Simulation summary

Within PBEsol+D3(BJ), monoclinic ordered CuSbSe<sub>0.5</sub>S<sub>0.5</sub>Te (#10) (remark: doubtful: it includes the strain energy of another functional's geometry) is found to have an energy relative to the composition-weighted average of CuSbSeTe and CuSbSTe in their R-3m forms of 0.587 meV/atom.